Al₂B₃N₅ (R3m, #160) (+1.5% uniaxial strain along [0001]) was studied in PBEsol, where its average strain perpendicular to the loading direction equals -0.196 %.

ordered In₀.₅Al₀.₅N (P3m1, #156) (+2.4% shear strain between [1-100] and [0001]) was studied in PET-MAD-S 1.6 (machine-learned potential), where its strain-induced change in total energy equals 1.418 meV per atom and its τ_shear equals 1.523 GPa.

GeSiO4 (P21/c) was studied in HSE06@PBE, where its calculated minimum direct energy gap equals 4.553 eV.

Na₂YSe₂F (Cmmm, #65) was studied in PBEsol, where its directionally averaged hole effective mass (harmonic mean) equals 0.815 mₑ, its shear modulus (VRH average) equals 24.82 GPa, its Young's modulus E in the Hill approximation equals 63.45 GPa, its Hill-averaged Poisson ratio equals 0.278 and its polycrystalline longitudinal elastic wave velocity vl equals 4.701 km/s.

Within r2SCAN, HfTi₂V₂N₅ (hafnium titanium vanadium nitride) (R-3m, #166) (+1.6% uniaxial strain along [0001]) is found to have a cell length a of 3.013 Å, a unit-cell edge length c of 36.89 Å, a density of 7.661 g/cm^3, a mean nearest-neighbor separation of 2.117 Å, a shortest bond length from Hf to its first coordination sphere of 2.184 Å and a maximum distance from Hf to its first-shell neighbors of 2.184 Å.

Within SevenNet-0 (machine-learned potential), CaZnFe₄O₈ (calcium zinc iron oxide) (R3m, #160) is found to have a shear modulus (VRH average) of 52.44 GPa, a Young's modulus E in the Hill approximation of 139.2 GPa, an elastic stiffness coefficient c11 of 217.5 GPa, an elastic stiffness coefficient c12 of 105.1 GPa, an elastic stiffness coefficient c13 of 86.71 GPa and an elastic stiffness coefficient c33 of 218.7 GPa.

Ta₅Ge₃ (tantalum germanide) (I4/mcm, #140) (-0.5% uniaxial strain along [110]) was studied in PBE, where its density of states N(E) averaged over approximately EF ± 0.4 eV equals 0.384 states/eV per atom, its strain-induced change in total energy equals 0.355 meV per atom and its σ (uniaxial, tension positive) equals -1.381 GPa.

Within PBEsol, RuCo3Si4 (R3) (+4.5% biaxial strain in the (10-10) plane) is found to have a unit-cell edge length c of 8.148 Å, a density of 6.823 g/cm^3, a mean nearest-neighbor separation of 2.316 Å, a shortest bond length from Ru to its first coordination sphere of 2.341 Å, a maximum distance from Ru to its first-shell neighbors of 2.908 Å and a strain perpendicular to the (10-10) plane of -3.234 %.

Within PBE+D3, ordered In₀.₅Ga₀.₅Sb (P3m1, #156) (+1% biaxial strain in the (0001) plane) is found to have a mean atomic volume of 33 Å³/atom.

Within PBEsol, a sheet of TiSTe (+1.5% uniaxial strain in its plane, at right angles to a shortest lattice vector, other dimensions held) is found to have a mean nearest-neighbor separation of 2.519 Å, a thickness excluding van der Waals radii of 3.753 Å, a shortest bond length from Ti to its first coordination sphere of 2.405 Å and a maximum distance from Ti to its first-shell neighbors of 2.417 Å.

Within PET-OMat-S (machine-learned potential), Ti4Ir7Ge6 (Im-3m) is found to have a bulk modulus B of 195 GPa.

intermetallic AuCuSn₂ (P3m1, #156) (-2.4% biaxial strain in the (0001) plane) was studied in r2SCAN (remark: doubtful), where its strain-induced change in total energy equals 13.82 meV per atom.

alpha-GaAsO₄ (+1.6% biaxial strain in the (10-10) plane) was studied in PBEsol, where its calculated VBM–CBM gap equals 3.1 eV.

Within PBEsol, a sheet of Al2SeS (+0.75% biaxial strain in its plane) is found to have a strain-induced change in total energy of 0.760 meV per atom and an average in-plane stress σ2D (+ tensile, − compressive) of 0.739 N/m.

AsVSe₄ (P-6m2, #187) was studied in LDA, where its density of states N(E) averaged over approximately EF ± 0.2 eV equals 0.460 states/eV per atom, its spin polarization ratio near the Fermi energy equals -17.95 % and its largest local spin magnetic moment μ_spin equals 0.945 μB.

delta-WN (-1.5% biaxial strain in the (11-20) plane) was studied in SCAN, where its density of states N(E) averaged over approximately EF ± 0.2 eV equals 0.461 states/eV per atom, its average electron speed at the Fermi level equals 7.652 10⁵ m/s, its strain-induced change in total energy equals 12.12 meV per atom and its mean in-plane stress σ∥ (positive = tensile) equals -12.96 GPa.

ordered Ge₀.₃₇₅Si₀.₆₂₅ (Cmm2, #35) (+1.6% uniaxial strain along [010]) was studied in r2SCAN, where its calculated minimum direct energy gap equals 0.614 eV.

Cs2TiCl6 (Fm-3m) was studied in HSE06, where its calculated minimum direct energy gap equals 3.658 eV.

SnGeGaSb₃Te₈ (Pm, #6) (+1.2% uniaxial strain along [010]) was studied in LDA (remark: doubtful), where its strain-induced change in total energy equals 0.634 meV per atom.

NaCuVN₂ (sodium copper vanadium nitride) (P-4m2, #115) was studied in r2SCAN, where its density of states N(E) averaged over approximately EF ± 0.2 eV equals 0.229 states/eV per atom, its spin polarization ratio near the Fermi energy equals 90.69 % and its largest local spin magnetic moment μ_spin equals 1.119 μB.

Within MACE-MPA-0 (machine-learned potential), Ni3Pd (Fm-3m) is found to have a formation enthalpy of 0.1 eV per atom.

Within rSCAN, Ti₃AlN₄ (titanium aluminum nitride) (Pm-3m, #221) (remark: doubtful: it includes the strain energy of another functional's geometry) is found to have a formation enthalpy of -1.7 eV per atom.

A sheet of In₂GaSe₄ (indium gallium selenide) (+1.5% biaxial strain in its plane) was studied in PBE+D3(BJ) (remark: doubtful), where its E_vac − EF equals 4.1 eV.

Within MACE-MPA-0 (machine-learned potential), Pt2Ni2GeSi3 (Pm) is found to have a mean atomic volume of 14 Å³/atom.

Within PET-MAD-S 1.6 (machine-learned potential), BiGaN2 (R-3m) is found to have a mean atomic volume of 13 Å³/atom.

Within PBE, a sheet of HfVSe₂Te₂ is found to have a density of states N(E) averaged over approximately EF ± 0.2 eV of 0.478 states/eV per atom, a spin polarization ratio near the Fermi energy of 64.19 % and a largest local spin magnetic moment μ_spin of 1.365 μB.

Ba2BiTaO6 (R-3) (+2% biaxial strain in the (0001) plane) was studied in LDA, where its strain-induced change in total energy equals 9.775 meV per atom and its mean in-plane stress σ∥ (positive = tensile) equals 5.090 GPa.

Within PBE+D3(BJ), Pt₃Se₄S₂ (R3, #146) (+2% biaxial strain in the (0001) plane, other dimensions held) is found to have a mean nearest-neighbor separation of 2.485 Å, a shortest bond length from Pt to its first coordination sphere of 2.450 Å and a maximum distance from Pt to its first-shell neighbors of 2.548 Å.

Experimentally, unstrained Cd (P63/mmc) has a band gap of 0 eV (a metal, no gap). hcp Cd (P63/mmc) (-4.5% biaxial strain in the (10-10) plane) was studied in revPBE+D3(BJ), where its calculated VBM–CBM gap equals 0.0 eV.

Within PBEsol, wurtzite ZnS (P6₃mc, #186) (started as wurtzite) (remark: doubtful: it includes the strain energy of another functional's geometry) is found to have a ΔE relative to P63mc (form 1) of 1.19 meV per atom.

Within PBE, intermetallic LaLi₂In (Fm-3m, #225) (at 1 GPa) is found to have a calculated VBM–CBM gap of 0.0 eV.

Within r2SCAN, VWN₂ (vanadium tungsten nitride) (Pmn2₁, #31) (+1.5% biaxial strain in the (001) plane) is found to have a maximum distance from V to its first-shell neighbors of 1.995 Å and a strain perpendicular to the (001) plane of -1.629 %.